Calculated properties

Within DFT (r2SCAN), copper on the indium site near the interface of a-HfO₂ on a-In₂O₃ (in the amorphous In₂O₃, 3.2 Å away from interface 1) (remark: one site in one model; shallow levels aren't counted; includes a wider rearrangement of the stack) is found to have a q(E_F = E_VBM), a-In₂O₃ of 2 e and a q(E_F = E_CBM), a-In₂O₃ of 0.00 e.